- Sc4Co7Si6 (Im-3m): r2SCAN (remark: metallic, and in good metals electrons carry most of the heat) Pugh ratio (K/G) 1.36, longitudinal wave velocity 7.48 km s⁻¹, transverse speed of sound 4.55 km s⁻¹, Debye-averaged speed of sound 5.03 km s⁻¹, Debye temperature TD 634 K, κL,min 1.7 W m⁻¹ K⁻¹
- C11H11CuN3O8 (P-1): HSE06 maximum magnitude of the atomic-sphere moment μ(Cu) 0.77 μB
- Na2CdSe2 (P3m1): r2SCAN+rVV10 conduction-band effective mass 0.15 mₑ
- RbTlNiCl6 (P312): r2SCAN+U+rVV10 ΔEf -1.2 eV atom⁻¹
- Na3MgCo2O6 (C2): r2SCAN+U TCW -36 K
- CaScIn (P6_3/mmc): r2SCAN reflectivity for light of wavelength 450 nm 36 %, reflectivity for light of wavelength 550 nm 55 %, reflectivity for light of wavelength 633 nm 58 %, reflectivity for light of wavelength 650 nm 58 %
- SnSbTe3 (P21/m): r2SCAN+rVV10 interband imaginary permittivity ε″ at 3 eV 26, interband imaginary permittivity ε″ at 5 eV 4.0
- LiAg2GaF6 (P2_1/c): r2SCAN mh at 17° to [100] 6.0 mₑ, hole effective mass mh* at 17° from the (001) normal 8.7 mₑ, hole effective mass along b 13 mₑ
- Zn3Ga (I4/mmm): r2SCAN ρλ figure of merit along the worst transport axis 6.86 ×10⁻¹⁶ Ω m²
- Ir5GaAl4 (P4/mmm): r2SCAN ħω_p 3.92 eV, root-mean-square Fermi velocity 6.33 ×10⁵ m/s, ρ0λ product 24.8 ×10⁻¹⁶ Ω m², lowest plasma frequency ωp 3.83 eV, plasma frequency along the direction where it is highest 4.09 eV, ρλ product along the best axis 24.7 ×10⁻¹⁶ Ω m²
- Ca6GeO8 (Fm-3m): HSE06 theoretical minimum direct energy gap 4.38 eV, theoretical band-gap energy (incl. SOC) 4.36 eV
- Ge2VSe4 (R-3m): r2SCAN+rVV10 ⟨q_Bader⟩(Ge) 0.74 e, ⟨q_Bader⟩(V) 1.37 e, ⟨q_Bader⟩(Se) -0.71 e
- Y3Co2In3 (Amm2): r2SCAN ρλ figure of merit along the worst transport axis 48.8 ×10⁻¹⁶ Ω m²
- Tm2ReC2 (Pnma): r2SCAN 44 component of the elastic stiffness tensor in Voigt notation 60.7 GPa, 55 component of the elastic stiffness tensor in Voigt notation 103 GPa, 66 component of the elastic stiffness tensor in Voigt notation 76.2 GPa
- C7H10ClN3O3S (P-1): r2SCAN+rVV10 absolute value of the nuclear quadrupole coupling constant of chlorine 70.7 MHz, highest ν_NQR(Cl) 35.5 MHz
- HfH2S (R3m): r2SCAN rigidity modulus 86.0 GPa, modulus of elasticity 211 GPa, Poisson ratio 0.23, density 8.06 g/cm3, B 128 GPa, universal elastic anisotropy index 0.37